Computed values

[a mean-field microkinetic model on r²SCAN+rVV10//rev-vdW-DF2 (worse than guessing on published processes)] thermal ALD of Cu on Cu(111) from Cu(P(CH3)3)Cp, then H2O2, doses: 10 Pa for 2 s then 100 Pa for 10 s, with 5 s purges (remark: this model missed its lab check; the precursor already loosens a ligand as it lands; the model has no sink for the precursor's carbon, so any that stays limits growth; saturation is unsure, as dense layers rebuild the surface; self-limited growth, with solid C favoured): net number of Cu atoms deposited per unit area per cycle at 200 °C = 1.4 atoms/nm²